the study of doping limits (r2SCAN, against HSE06's band edges) run on ordered Mg₀.₇₅Hg₀.₂₅Te [I-42m] finished: E_pin(p-type) − E_VBM = 0.28 eV, n-type doping limit below the conduction band minimum = 0.23 eV, lower of the two doping limits, each measured into the gap from its band edge = 0.23 eV
the study of doping limits (r2SCAN, against HSE06's band edges) run on BaZn₂O₃ [Cmc2₁] finished: E_pin(p-type) − E_VBM = 0.42 eV, n-type doping limit below the conduction band minimum = 0.28 eV
the study of doping limits (r2SCAN, against HSE06's band edges) run on ZnGeTeO₆ [P-31c] finished: E_pin(p-type) − E_VBM = 1.80 eV, n-type doping limit below the conduction band minimum = -0.71 eV
the study of doping limits (r2SCAN, against HSE06's band edges) run on ordered Hg₀.₂Cd₀.₈Te [I-4] finished: E_pin(p-type) − E_VBM = -0.22 eV, n-type doping limit below the conduction band minimum = -0.21 eV, max(n-type doping limit below CBM, p-type doping limit above VBM) = -0.21 eV
the study of doping limits (r2SCAN+rVV10, against HSE06's band edges) run on Na₂SrI₄ [Cmmm] finished: E_pin(p-type) − E_VBM = 0.95 eV, n-type doping limit below the conduction band minimum = 0.11 eV
the study of doping limits (r2SCAN+rVV10, against HSE06's band edges) run on zinc-blende InSb [F-43m] finished: E_pin(p-type) − E_VBM = -0.76 eV, n-type doping limit below the conduction band minimum = -0.76 eV
the study of doping limits (r2SCAN, against HSE06's band edges) run on zinc-blende InP [F-43m] finished: E_pin(p-type) − E_VBM = -0.42 eV, n-type doping limit below the conduction band minimum = -0.95 eV
the study of doping limits (r2SCAN, against HSE06's band edges) run on Al2SiTe [Pna21] finished: E_pin(p-type) − E_VBM = 0.36 eV, n-type doping limit below the conduction band minimum = 0.22 eV
the study of doping limits (r2SCAN, against HSE06's band edges) run on CuIn₃Se₅ [Fdd2] finished: E_pin(p-type) − E_VBM = 0.05 eV, n-type doping limit below the conduction band minimum = -0.19 eV
the study of doping limits (r2SCAN, against HSE06's band edges) run on bismuth orthoborate [P2₁/c] finished: E_pin(p-type) − E_VBM = 0.76 eV
the study of doping limits (r2SCAN, against HSE06's band edges) run on Si₂BP [I2₁2₁2₁] finished: E_pin(p-type) − E_VBM = 0.11 eV, n-type doping limit below the conduction band minimum = -0.27 eV
the study of doping limits (r2SCAN, against HSE06's band edges) run on In₂Ga₄O₉ [C2/m] finished: E_pin(p-type) − E_VBM = 0.84 eV, n-type doping limit below the conduction band minimum = -1.46 eV, lower of the two doping limits, each measured into the gap from its band edge = -1.46 eV